| Crystal | Symmetry | Functional | net spin moment [μB/atom] |
|---|---|---|---|
| tetragonal SrCu4Sn2 | I4/mcm, tetragonal | DFT-r2SCAN | 0.0 |
| monoclinic Cs5Bi4 | C2/m, monoclinic | r²SCAN+rVV10 | 0.0 |